{"compound": "transfer of the CH3NC(CH3)NCH2 ligand from adsorbed Ru(CH3NC(CH3)NCH2) to the Ru(10-15) surface, giving Ru* and CH3NC(CH3)NCH2*", "method": "r²SCAN+rVV10//rev-vdW-DF2", "remark": "the same calculation in rev-vdW-DF2 missed its lab check; the barrier may be too low, as DFT didn't follow the whole path", "activation energy (Ea) relative to the adsorbed reactant state [eV]": 0.64}
{"compound": "surface reaction SiH2Cl_ads → SiH2_ads + Cl_ads on single-crystal Mo(110)", "method": "RPBE//rev-vdW-DF2", "remark": "the saddle is mainly another motion than the bond's breaking", "activation energy (Ea) relative to the adsorbed reactant state [eV]": 0.49}
{"compound": "elementary step CF3CO* → CF3* + CO* on Rh(111) at an O precoverage of 6.0 nm⁻²", "system": "lateral cell area: 1.01 nm²", "method": "r²SCAN+rVV10//rev-vdW-DF2", "remark": "the same calculation in rev-vdW-DF2 missed its lab check on clean surfaces' barriers; the layer rearranges into a higher form than its reference, and a lower one may exist; the slab's lower magnetic state isn't used", "activation energy (Ea) relative to the adsorbed reactant state [eV]": 1.76, "ETS − E(separately adsorbed products) [eV]": 2.74, "transition-state destabilization relative to the clean surface, both energies referenced to the gas (positive = less stable) [eV]": 0.70}